{"formula": "clean Co(0001)", "case": "surface Co atom (bonded to 9 Co, and to Zn of the adsorbate; level with the adsorbate-free surface's top heavy atom; one of 3 alike) beside the adsorbed product of the step ZnEt2 → ZnEt* + Et*, coverage 1.19 per nm²", "xc": "PBEsol ΔSCF on r2SCAN+rVV10 geometries", "remark": "its lab check passed, but had no case like this; the product may have lower forms; about the mean of a spin-split line", "XPS chemical shift of Co 2p3/2 from the substrate component [eV]": -0.13}